gas-phase dissociative electron attachment e⁻ + SiMe(NCO) → Si(NCO) + CH3⁻ / PBE0-D3(BJ)//ωB97X-D3(BJ) (remark: not checked against measurements) / thermodynamic threshold energy at 0 K 3.09 eV
Rh(211) slab with adsorbed atomic Si / rev-vdW-DF2 / total net Bader charge summed over the adsorbate atoms 0.66 e / ΔWF on adsorption, 1.07 nm² per adsorbate 0.02 eV / top harmonic vibrational frequency of the adsorbed species 296 cm-1
electron-impact dissociative attachment of HfH2F gas forming HfH2 and F⁻ / CCSD(T)//ωB97X-D3(BJ) (remark: not checked against measurements; a structure keeps a stray imaginary mode) / thermodynamic threshold energy at 0 K 3.71 eV
sphalerite-structure GaN:Dy (33.3 at.% of cations), stress-free, one quasi-random Ga32Dy16N48 cell / HSE06 on r2SCAN+rVV10 geometries (remark: not checked against measurements; 4f levels left out) / ΔE_VBM with respect to the wurtzite phase (aligned at anion sites) 0.01 eV / ΔE_c relative to wurtzite (anion-aligned) -0.07 eV
the reaction N(CH3)2* → CH3NCH2* + H* on Si-terminated tetragonal MoSi2(112) / rev-vdW-DF2 (remark: this method missed its lab check) / activation energy from the adsorbed reactant 1.15 eV
reaction CoCp(CO)2* → Co(cyclo[CCHCHCHCH])(CO)2* + H* on Si-terminated CoSi2(111) / rev-vdW-DF2 (remark: this method missed its lab check) / activation energy from the adsorbed reactant 0.79 eV / apparent activation barrier, referenced to the gas-phase reactant -0.53 eV
amorphous HfO2 on an amorphous InGa3Zn2O8 substrate, In atom (bonded to 6 O at 2.08 to 2.46 Å; 3.5 Å into the amorphous InGa3Zn2O8 from the interface) in a stack / PBEsol ΔSCF on HSE06 geometries (remark: atoms' shifts narrowly missed their lab check; one small model of the interface) / In 3d BE shift (reference: mean peak position inside the amorphous InGa3Zn2O8 film) -0.12 eV / In 3d binding-energy shift in the initial-state approximation, referenced to the mean line inside the amorphous InGa3Zn2O8 layer -0.13 eV / In 3d binding-energy shift due to final-state effects (reference: average line inside the amorphous InGa3Zn2O8 film) 0.01 eV
slab model of the monoclinic ZrO2 (111) surface (P21/c, free-standing, 5 cation layers), with 1 HCl taken up on each face per 49 Å² cell / one-shot HSE06 on r2SCAN+rVV10 orbitals and geometries (remark: this method missed its lab check; sensitive to the arrangement of H; the k-mesh can miss a band edge) / ionization energy from the bulk VBM averaged over both surfaces 8.80 eV
low-density a-InGaZnO4 (ρ = 5.24 g/cm³), H atom (of a hydroxyl; nearest O at 0.968 and 2.16 Å; its O has Ga at 2.09 Å (which has 5 O), Ga at 2.10 Å (5 O), Zn at 2.15 Å (4 O)) at interstitial H (charge +1; as a hydroxyl; nearest metals Ga at 2.4 Å, Ga at 2.5 Å, Ga at 2.5 Å, Ga at 2.6 Å and Zn at 2.8 Å) / r2SCAN (remark: such values missed their lab check, which had only other elements; a learned potential made the glass) / ²H C_Q 0.286 MHz / asymmetry η_Q of the quadrupole coupling tensor 0.07
tetragonal HfSiO4 (No. 141), phosphorus-for-oxygen substitution (P_O) / r2SCAN with HSE06 band edges (remark: such peaks were too low in GaN; this method missed its lab check on levels) / peak emission energy E_em for hole capture at charge -1 (if radiative) 3.17 eV
CC(O)CC(CF2)O(a) → CCCC(CF2)O(a) + O(a) on the Al-terminated (001) face of θ-CuAl2 / harmonic transition-state theory on r2SCAN+rVV10//rev-vdW-DF2 (remark: the same calculation in rev-vdW-DF2 missed its lab check on barriers; the surface itself rearranges; only an estimate, as no saddle converged) / decadic logarithm of the forward rate coefficient in s⁻¹ at 200 °C 6.7 / decadic logarithm of the forward rate coefficient in s⁻¹ at 300 °C 7.8 / decadic logarithm of the forward rate coefficient in s⁻¹ at 400 °C 8.7 / lg(k_rev/s⁻¹) at 300 °C, site-normalised, unit coverages -6.8
reaction Rh(CO)(NH3)(g) + e⁻ → Rh(NH3)⁺(g) + CO(g) + 2e⁻ / B2GP-PLYP-D3(BJ)//ωB97X-D3(BJ) (remark: not checked against measurements) / thermodynamic threshold energy at 0 K 8.95 eV
tetragonal (P42/nmc) HfO2 with La on 6.25% of the cation sites and Nb on 6.25% of the cation sites, clamped to the polar phase's (001) plane at -2% biaxial strain, in its own lowest orientation, one quasi-random Hf28La2Nb2O64 cell / r2SCAN+rVV10 (remark: the tetragonal cell is distorted, and is tetragonal only on average) / volumetric mass density 9.985 g/cc / effective IR-active phonon frequency 241 cm-1
amorphous In-Ga-Zn oxide (In:Ga:Zn = 1:1:4), Zn atom (neighbours O at 2.02, 2.03, 2.03 and 2.07 Å; nearest metal Zn at 2.88 Å; 1.96 Å from the defect) at an O vacancy (charge +1; the missing O was bonded to 1 Ga and 2 Zn; nearest metals Ga at 1.8 Å, Zn at 2.0 Å, Zn at 2.3 Å, Zn at 3.1 Å and Zn at 3.1 Å) / HSE06 on r2SCAN geometries (remark: a learned potential made the glass; this form is never the stable one in HSE06) / local s spin magnetization inside the PAW sphere 0.006 electrons / on-site p spin magnetisation within the PAW radius 0.010 electrons / atomic d spin population ρ_d within the PAW radius 0.011 electrons
4H-SiC (No. 186), rhodium-for-silicon substitution (Rh_Si), in its lowest form at each charge / DD-r2SCAN (remark: not checked against measurements) / lowest eigenvalue of the elastic dipole tensor in charge state 0 (positive for lattice expansion) 4.9 eV / intermediate eigenvalue of the elastic dipole tensor in charge state 0 (positive for lattice expansion) 4.9 eV / maximum eigenvalue of the elastic dipole tensor P_ij for q = 0 (positive = expansive) 13.2 eV
La substituting for Zr paired with an O vacancy at the 180° domain wall on (010) in polar orthorhombic (Pca2₁) ZrO2, with the tetragonal pattern kept and the polar layers in register, charge +1, defect at (0, 0, 0) and (-0.25, -0.25, -0.25) of the non-polar parent's cell, 3-fold O site, one defect per 54 Å² of wall, wall moving with oxygen staying in its cation tetrahedron / r2SCAN on r2SCAN+rVV10 geometries (remark: not checked against measurements) / activation energy for motion of an equal area of pristine domain wall 0.056 eV
isolated neutral Cu–Sn atom pair, lowest electronic state found, the interaction energy over the bare nuclei's repulsion / scalar-relativistic r2SCAN (remark: not checked against measurements) / interatomic screening function at 1.3 Å separation 0.00238 / interatomic screening function at 1.4 Å separation 0.00159 / interatomic screening function at 1.5 Å separation 0.00104 / interatomic screening function at 1.6 Å separation 0.000649 / interatomic screening function at 1.8 Å separation 0.000154 / interatomic screening function at 2 Å separation -9.61e-05
isolated neutral Mg–Cu atom pair, lowest electronic state found, relative to the separate atoms / scalar-relativistic r2SCAN (remark: not checked against measurements) / two-body interaction energy at 0.15 Å separation 11620.6 eV / two-body interaction energy at 0.2 Å separation 6661.6 eV / two-body interaction energy at 0.25 Å separation 4253.2 eV / two-body interaction energy at 0.3 Å separation 2783.8 eV / two-body interaction energy at 0.35 Å separation 1875.7 eV / two-body interaction energy at 0.4 Å separation 1307.2 eV
InHF⁻ + H dissociation channel of electron attachment to an isolated InH2F molecule / CCSD(T)//ωB97X-D3(BJ) (remark: not checked against measurements) / thermodynamic threshold energy at 0 K 0.91 eV
Ru_2/CH3–Si(111) (one CH3 on each top-layer Si atom), unreacted with the surface / r2SCAN+rVV10 (remark: this method missed its lab check; may include a change of the surface itself; a much lower form may have been missed; rests on an intact structure that is metastable against reacting with the surface; the flat form isn't level) / energy of the heaped or upright form less the flat-lying form -0.03 eV
Cl substituting for Si at the coincidence interface of B20 CoSi(001) with Ta-terminated WC-type TaN(0001), substituting for Si 1.3 Å from the interface plane, one solute atom per 1.54 nm², matched at 8:21 surface cells, rotated by 0°, TaN strained by -0.5% and -1.5% / r2SCAN (remark: not checked against measurements; an idealized interface, with no sites tried inside the TaN; the host has moments that may be an artifact; the interface was relaxed in a higher electronic state) / impurity segregation energy with respect to a substitutional lattice site in bulk CoSi (negative if bound) -1.91 eV
4-atom Sn cluster on the Co(0001) surface, lowest heaped or upright form / RPBE / shortest Sn-Sn internuclear distance in the cluster 2.98 Å / shortest adsorbate–Co(surface) distance 2.50 Å / Σq_Bader over the cluster atoms 0.51 e / cluster net spin magnetic moment from Hirshfeld analysis 0.3 μ_B / energy to detach the cluster from the support with its shape held frozen (positive if bound) 6.18 eV
cubic HfN (No. 225), oxygen interstitial (O_i), under 1 bar each of H2O and H2, if no compound forms / PBEsol on rescaled r2SCAN geometries (remark: not checked against measurements) / log₁₀ solubility of O (O/host atomic ratio) at 100 °C -31.7 / log₁₀ solubility of O (O/host atomic ratio) at 400 °C -18.7 / log₁₀ solubility of O (O/host atomic ratio) at 800 °C -12.6
bixbyite In2O3, nickel-for-indium substitution (Ni_In), on the In site with 6 O neighbours at a mean 2.18 Å, net spin 1 μB at charge 0 and 2 μB at charge -1 / HSE06 (remark: such barriers missed their lab check, and real ones can be far lower) / ΔE_b for electron capture, q = 0 (classical, from potential energy curves along the configuration coordinate) 0.00 eV / Marcus barrier for electron capture in charge state 0 0.00 eV
amorphous Al2O3 film surface with an areal OH density of 7.2/nm², MoCl5 adsorbed on a full inhibitor layer of ethanethiol (bound by EtSH + OH* → C2H5S* + H2O; 4.5 per nm²), less one molecule per cell,, 1.11 nm² cell / rev-vdW-DF2//r2SCAN+rVV10 (remark: not checked against measurements; one patch of a glass that a learned potential made; the slab has a lower form) / adsorption energy for molecular (undissociated) adsorption, negative if favorable -1.29 eV
bare C54-TiSi2(001) slab, reaction RuCpEt(CO)2 → Ru(C5H5)(CO)2* + Et* (RuCpEt(CO)2 = dicarbonyl(cyclopentadienyl)(ethyl)ruthenium), 1.57 nm² cell / RPBE//r2SCAN+rVV10 (remark: r2SCAN+rVV10 missed its lab check on barriers; a higher saddle may lie on the way; the slab has a lower form) / transition-state energy relative to the separated reactants 0.73 eV
AlN (wurtzite), Zn content 8.33% and V content 4.17% of cation sites, stress-free, one quasi-random Al42Zn4V2N48 cell / r2SCAN+rVV10 (remark: this method missed its lab check) / thickness-mode electromechanical coupling coefficient kt² 5.8 %
In-Ga-Zn oxide (amorphous, 4:1:1 metal atomic ratio), In atom (bonded to 6 O; 3.54 Å from the defect) at interstitial H (charge +1; as a hydroxyl; nearest metals Zn at 2.4 Å, In at 2.5 Å, In at 2.6 Å, In at 2.7 Å and In at 2.7 Å) / LAK on r2SCAN geometries (remark: such values missed their lab check, which had only other elements; a learned potential made the glass; the sign means little, as η is near 1) / ¹¹⁵In quadrupolar coupling constant C_Q 77 MHz
monoclinic AlAu (No. 11), gold vacancy (V_Au), site of multiplicity 2 and symmetry m, lowest such form found, cell with β = 92° / r2SCAN / ΔV_rel, 96-site supercell -7.2 Å3
cubic AlSb, indium-for-aluminum substitution (In_Al), neutral / r2SCAN / In self-force constant (same in all directions) 7.6 eV/Å²
gas-phase dissociative electron attachment e⁻ + MoCl(NMe2) → MoCl + NMe2⁻ / ωB97M-V//ωB97X-D3(BJ) (remark: not checked against measurements) / thermodynamic threshold energy at 0 K 2.46 eV
tetragonal rutile SnO2, tin vacancy (V_Sn), charge -3, spin 1/2, about C1 symmetry, nucleus: Sn with 6 O at 1.93 to 2.12 Å, 2.1 Å from the atom with the most spin / HSE06 (remark: the isotropic part lacks core polarization) / isotropic ¹¹⁹Sn hyperfine coupling constant A_iso 155 MHz / axial hyperfine parameter b(¹¹⁹Sn) in A∥ = a + 2b 6.06 MHz